Computed values

crystal  space group  case  theory  calculated smallest direct gap [eV]
CaO4Cl2  Ccce  sheet, 1 layer  r2SCAN+D3(BJ)  3.544
trigonal SrCa$_{2}$N$_{2}$ (11$\bar{2}$0) surface  No. 164  9.8 Å thick layer  HSE  1.343
tetragonal ordered In$_{0.5}$Ga$_{0.5}$Bi (110) surface  No. 122  9.2 Å thick layer  HSE  0.546
1T-PdSe$_{2}$  No. 164  atomically thin sheet, 1 ML  HSE06+D3(BJ)  1.600
Zn5SSe3Te  R3m  (11-20) surface, 8.0 Å film  HSE12  3.023
orthorhombic Sc$_{2}$Te$_{3}$ (100) surface  No. 70  4.1 Å thick layer  HSE  1.596
Pb3SeTe2  Pmmn  -  GGA-PBEsol  0.422
cubic PbPo  No. 225  -  r²SCAN  0.638
orthorhombic Rb$_{2}$PdO$_{2}$ (010) surface  No. 36  22.3 Å thick layer  r²SCAN  0.755
monoclinic ordered PbS$_{0.2}$Te$_{0.8}$ (100) surface  No. 12  12.9 Å thick layer  LDA  0.958
tetragonal Rb$_{2}$CuAuCl$_{6}$ (100) surface  No. 139  3.5 Å thick layer  HSE  1.757
monoclinic B$_{3}$PAsSb (010) surface  No. 8  3.4 Å thick layer  GGA-PBEsol  1.308